{"compound": "CaVCrB6", "space_group": "Imm2, no. 44", "method": "DFT-LDA", "remark": "doubtful: it includes the strain energy of another functional's geometry", "formation energy per atom [eV per atom]": -0.56}
{"compound": "KMnSbI6", "space_group": "P312, no. 149", "method": "MACE-MPA-0 (machine-learned potential)", "formation energy per atom [eV per atom]": -0.81}